| Formula | Space group | System | Functional | Result |
|---|---|---|---|---|
| Ti3TaNb2Ru6 | P-3m1 | - | SevenNet-l3i5 (machine-learned potential) | mean atomic volume 15.4 Å^3/atom |
| L12 PtFe3 | - | Hf-for-Fe substitution, 1 in 24 | PBEsol | DOS within ~0.4 eV of EF 1.206 states/eV per atom; degree of spin polarisation around EF -24.39 %; net magnetic moment of the simulation cell (spin only) 59.68 μB; maximum atom-resolved spin moment 2.664 μB |